Calculated properties

Ta2NbW4Re2 in I4/mmm, (107) slab by r2SCAN => surface energy γ 3.59 J m-2
orpiment (As2S3) in P2_1/c, substitutional P impurity at the S site by r2SCAN+rVV10, against HSE06's band edges => depth of the donor charge transition level from the CBM 1.58 eV, acceptor ionization energy 1.41 eV, deepest defect transition level, from the nearer of the VBM and CBM 1.31 eV, photon energy at the acceptor emission maximum 1.02 eV, classical carrier capture barrier ΔE_b 0.65 eV
ScHf5C6 in C2/m by r2SCAN => ΔH_f -0.99 eV per atom
Li4CdZnIn4Se4S6 in C2 by r2SCAN+rVV10 => average volume per atom 23.6 Å³ per atom